Calculated properties

formula & method & result \\
\hline
Se replacing Ge at site 1 of an amorphous Ti$_{0.50}$(Si,Ge)0.50 film in contact with Si$_{0.5}$Ge$_{0.5}$ (sample 3, coordination: 2 Ti, 1 Ge, 2 Si) & PET-MAD (a learned potential, unrelaxed) & energy change on segregation from the bulk -2.15 eV \\
Sb_Si at the a-Ti$_{0.50}$Si$_{0.50}$/Si contact (plane 5, site 1, 4 Si neighbours, sample 14) & r2SCAN (VASP, relaxed, spin orbit: False) & energy change on segregation from the bulk -0.12 eV; electron barrier height shift -0.693 eV; ΔV on dopant incorporation 9.07 Å^3 \\
C substituting for Ge in plane 2 (site 5, 3 Ge and 1 Si neighbors) at the a-Ti$_{0.50}$(Si,Ge)0.50/Si$_{0.5}$Ge$_{0.5}$ interface, wide sample 9 & HSE06 (VASP, unrelaxed) & energy change on segregation from the bulk 0.285 eV; electron barrier height shift 0.0165 eV \\
Ga_Si at the a-Ti$_{0.50}$Si$_{0.50}$/Si contact (sample 3, plane 1, site 4, neighbours: 4 Ti, 4 Si) & HSE06 with spin–orbit coupling & energy change on segregation from the bulk -1.41 eV; electron barrier height shift 0.0347 eV \\
Se_Si at the a-Ti$_{0.50}$Si$_{0.50}$/Si contact (sample 2, plane 2, site 1, neighbours: 1 Ti, 4 Si) & r2SCAN (VASP, relaxed) & energy change on segregation from the bulk -1.44 eV; electron barrier height shift 0.376 eV; ΔV on dopant incorporation 0.216 Å^3 \\
Al_Si defect at film site 7 of Si/a-Ti$_{0.50}$Si$_{0.50}$ interface sample 1 (coordination environment: 6 Ti, 2 Si) & HSE06 with spin–orbit coupling & energy change on segregation from the bulk -1.10 eV; electron barrier height shift -0.0222 eV \\
Sb_Si at the a-Ni$_{0.50}$Si$_{0.50}$/Si contact (plane 1, site 1, 4 Si neighbours, sample 3) & HSE06 with spin–orbit coupling & energy change on segregation from the bulk -1.19 eV; electron barrier height shift -0.403 eV \\
P_Si defect at film site 1 of Si/a-Ni$_{0.50}$Si$_{0.50}$ interface sample 3 (coordination environment: 1 Ni, 3 Si) & r2SCAN (VASP, relaxed) & energy change on segregation from the bulk -0.901 eV; electron barrier height shift -0.091 eV; ΔV on dopant incorporation 0.730 Å^3 \\